* aqueous [Ce(C6H5O7)(H2O)6], capped square antiprismatic, doublet, ligand bound by 1 alcohol OH and 2 carboxyl O, protonated at coordinated alcohol O; ligand, in any protonation state: citrate: B3LYP-D4/C-PCM with no outer waters O-H bond length of the most positive H 0.970 Å, zero-point energy 683.4 kJ/mol, coordination number of Ce 9
* [In(C6H12NO4)(H2O)3]2+ cation in aqueous media, capped octahedral, singlet, ligand bound by 2 alcohol OH, 1 amine N and 1 carboxyl O, protonated at coordinated alcohol O ×2; ligand, in any protonation state: bicinate: B3LYP-D4/C-PCM with no outer waters O-H bond length of the most positive H 0.973 Å, zero-point energy 707.9 kJ/mol, coordination number of In 7
* VO2(C2H4O2)(H2O)3⁺ (aq), distorted octahedral, singlet, ligand bound by 1 carboxyl O, protonated at carboxyl O; ligand, in any protonation state: acetate: B3LYP-D4/C-PCM with no outer waters O-H bond length of the most positive H 0.973 Å, zero-point energy 379.8 kJ/mol, coordination number of V 6
* aqueous [Zn(C6H4O2)(OH)(H2O)]⁻, distorted tetrahedral, singlet, ligand bound by 2 phenolic O; ligand, in any protonation state: catecholate: B3LYP-D4/C-PCM with no outer waters O-H bond length of the most positive H 0.972 Å, zero-point energy 320.4 kJ/mol, coordination number of Zn 4
* aqueous [Zn(H3SiO4)(OH)(H2O)4] complex, octahedral, singlet, ligand bound by 1 O, protonated at O ×3; ligand, in any protonation state: silicate: B3LYP-D4/C-PCM with no outer waters O-H bond length of the most positive H 0.971 Å, zero-point energy 411.7 kJ/mol, coordination number of Zn 6
* aqueous [MoCl4(H2O)2] complex, distorted octahedral, triplet: B3LYP-D4/C-PCM with no outer waters O-H bond length of the most positive H 0.973 Å, zero-point energy 143.1 kJ/mol, coordination number of Mo 6
* [Ga(C6H5O2)(H2O)4]2+ cation in aqueous media, octahedral, singlet, ligand bound by 1 phenolic O and 1 phenolic OH, protonated at coordinated phenolic O; ligand, in any protonation state: catecholate: B3LYP-D4/C-PCM with no outer waters O-H bond length of the most positive H 0.975 Å, zero-point energy 525.4 kJ/mol, coordination number of Ga 6
* [Ru(NH2OH)(H2O)5]2+ cation in aqueous media, octahedral, singlet, ligand bound by 1 amine N, protonated at O on N; ligand, in any protonation state: hydroxylamine: B3LYP-D4/C-PCM with no outer waters O-H bond length of the most positive H 0.972 Å, zero-point energy 446.2 kJ/mol, coordination number of Ru 6
* aqueous [Zn(C3H5NO2S)(H2O)2] complex, distorted trigonal bipyramidal, singlet, ligand bound by 1 amine N, 1 carboxyl O and 1 thiol S; ligand, in any protonation state: L-cysteinate: B3LYP-D4/C-PCM with no outer waters O-H bond length of the most positive H 0.971 Å, zero-point energy 361.5 kJ/mol, coordination number of Zn 5
* aqueous [Ni(C2H3O2)(OH)(H2O)4] complex, octahedral, triplet, ligand bound by 1 carboxyl O; ligand, in any protonation state: acetate: B3LYP-D4/C-PCM with no outer waters O-H bond length of the most positive H 0.971 Å, zero-point energy 423.5 kJ/mol, coordination number of Ni 6
* aqueous [B(C4H4O6)(OH)] complex, trigonal planar, singlet, ligand bound by 2 alcohol O, protonated at carboxyl O ×2; ligand, in any protonation state: L-tartrate: B3LYP-D4/C-PCM with no outer waters O-H bond length of the most positive H 0.977 Å, zero-point energy 297.8 kJ/mol, coordination number of B 3
* Co(C2H3O3)(H2O)4⁺ (aq), octahedral, quartet, ligand bound by 1 alcohol OH and 1 carboxyl O, protonated at coordinated alcohol O; ligand, in any protonation state: glycolate: B3LYP-D4/C-PCM with no outer waters O-H bond length of the most positive H 0.971 Å, zero-point energy 404.5 kJ/mol, coordination number of Co 6
* [Pd(C2H8N2)(H2O)2]2+ cation in aqueous media, square planar, singlet, ligand bound by 2 amine N; ligand, in any protonation state: ethylenediamine: B3LYP-D4/C-PCM with no outer waters O-H bond length of the most positive H 0.974 Å, zero-point energy 440.7 kJ/mol, coordination number of Pd 4
* [Ge(C6H4O7)(OH)2(H2O)]2− in water, octahedral, singlet, ligand bound by 1 alcohol O and 2 carboxyl O; ligand, in any protonation state: citrate: B3LYP-D4/C-PCM with no outer waters O-H bond length of the most positive H 0.972 Å, zero-point energy 418.7 kJ/mol, coordination number of Ge 6
* [WF6(OH)]- (solvent: water), capped octahedral, singlet: B3LYP-D4/C-PCM with no outer waters O-H bond length of the most positive H 0.974 Å, zero-point energy 71.5 kJ/mol, coordination number of W 7
* aqueous [Ge(C2H2O3)(OH)2(H2O)], trigonal bipyramidal, singlet, ligand bound by 1 alcohol O and 1 carboxyl O; ligand, in any protonation state: glycolate: B3LYP-D4/C-PCM with no outer waters O-H bond length of the most positive H 0.974 Å, zero-point energy 257.9 kJ/mol, coordination number of Ge 5
* aqueous [ZrCl4(H2O)2] complex, octahedral, S = 0: B3LYP-D4/C-PCM with no outer waters O-H bond length of the most positive H 0.972 Å, zero-point energy 139.0 kJ/mol, coordination number of Zr 6
* Mn(C2H3O2)(H2O)4⁺ (aq), distorted octahedral, sextet, ligand bound by 2 carboxyl O; ligand, in any protonation state: acetate: B3LYP-D4/C-PCM with no outer waters O-H bond length of the most positive H 0.971 Å, zero-point energy 381.8 kJ/mol, coordination number of Mn 6
* aqueous H2PO4⁻, singlet, protonated at phosphoryl O ×2; ligand, in any protonation state: phosphate: B3LYP-D4/C-PCM with no outer waters O-H bond length of the most positive H 0.972 Å, zero-point energy 95.9 kJ/mol
* Co(H2PO4)(H2O)5⁺ (aq), octahedral, quartet, ligand bound by 1 phosphoryl O, protonated at phosphoryl O ×2; ligand, in any protonation state: phosphate: B3LYP-D4/C-PCM with no outer waters O-H bond length of the most positive H 0.973 Å, zero-point energy 424.9 kJ/mol, coordination number of Co 6
* aqueous [Pd(SO4)(H2O)3] complex, square planar, singlet, ligand bound by 1 sulfuryl O; ligand, in any protonation state: sulfate: B3LYP-D4/C-PCM with no outer waters O-H bond length of the most positive H 0.975 Å, zero-point energy 246.5 kJ/mol, coordination number of Pd 4
* [In(C4H5O6)(H2O)5]2+ cation in aqueous media, octahedral, singlet, ligand bound by 1 carboxyl O, protonated at alcohol O ×2 and carboxyl O; ligand, in any protonation state: L-tartrate: B3LYP-D4/C-PCM with no outer waters O-H bond length of the most positive H 0.974 Å, zero-point energy 602.1 kJ/mol, coordination number of In 6
* Fe(CN)2(H2O)4⁺ (aq), octahedral, sextet, ligand bound by 2 C; ligand, in any protonation state: cyanide: B3LYP-D4/C-PCM with no outer waters O-H bond length of the most positive H 0.973 Å, zero-point energy 298.4 kJ/mol, coordination number of Fe 6
* [Cr(NH3)3(OH)(H2O)2]2+ cation in aqueous media, spin-3/2 octahedral complex: B3LYP-D4/C-PCM with no outer waters O-H bond length of the most positive H 0.972 Å, zero-point energy 471.4 kJ/mol, coordination number of Cr 6
* [Cr(NH3)4(H2O)2]³⁺ dissolved in water, spin-3/2 octahedral complex: B3LYP-D4/C-PCM with no outer waters O-H bond length of the most positive H 0.973 Å, zero-point energy 545.6 kJ/mol, coordination number of Cr 6
* [Hg(NH2OH)(H2O)5]2+ cation in aqueous media, distorted octahedral, singlet, ligand bound by 1 amine N, protonated at O on N; ligand, in any protonation state: hydroxylamine: B3LYP-D4/C-PCM with no outer waters O-H bond length of the most positive H 0.973 Å, zero-point energy 425.2 kJ/mol, coordination number of Hg 6
* Cr(C3H2O4)(H2O)4⁺ (aq), octahedral, quartet, ligand bound by 2 carboxyl O; ligand, in any protonation state: malonate: B3LYP-D4/C-PCM with no outer waters O-H bond length of the most positive H 0.974 Å, zero-point energy 410.3 kJ/mol, coordination number of Cr 6
* aqueous [Zr(NH3)(OH)4(H2O)] complex, distorted octahedral structure, 2S + 1 = 1: B3LYP-D4/C-PCM with no outer waters O-H bond length of the most positive H 0.970 Å, zero-point energy 286.6 kJ/mol, coordination number of Zr 6
* [VO2(C2H3O2)(OH)]- (solvent: water), tetrahedral, singlet, ligand bound by 1 carboxyl O; ligand, in any protonation state: acetate: B3LYP-D4/C-PCM with no outer waters O-H bond length of the most positive H 0.972 Å, zero-point energy 182.8 kJ/mol, coordination number of V 4
* aqueous [Y(C6H5O7)(H2O)5] complex, dodecahedral, singlet, ligand bound by 1 alcohol OH and 2 carboxyl O, protonated at coordinated alcohol O; ligand, in any protonation state: citrate: B3LYP-D4/C-PCM with no outer waters O-H bond length of the most positive H 0.970 Å, zero-point energy 624.6 kJ/mol, coordination number of Y 8
* [Ru(C2H5O7P2)(OH)(H2O)3]- (solvent: water), octahedral, doublet, ligand bound by 2 phosphoryl O, protonated at alcohol O and phosphoryl O; ligand, in any protonation state: 1-hydroxyethane-1,1-diphosphonate: B3LYP-D4/C-PCM with no outer waters O-H bond length of the most positive H 0.972 Å, zero-point energy 492.2 kJ/mol, coordination number of Ru 6
* aqueous [Cu(H3SiO4)2(H2O)4], octahedral, doublet, ligand bound by 2 O, protonated at O ×6; ligand, in any protonation state: silicate: B3LYP-D4/C-PCM with no outer waters O-H bond length of the most positive H 0.971 Å, zero-point energy 507.2 kJ/mol, coordination number of Cu 6